DFT results

- MgTl$_2$CoF$_6$ (space group Fm-3m), Hg-for-Tl substitution ($\mathrm{Hg_{Tl}}$), 1 out of 6: GGA-PBEsol lattice constant a 8.165 Å, mean distance from the doped site to its 12 nearest neighbours 2.923 Å, change in volume per atom -0.445 %
- AuGa2Se4 (space group P-42m), neutral Ga vacancy, 28-atom cell: r²SCAN+SOC density of states within about 0.4 eV of the Fermi level 0.378 states/eV per atom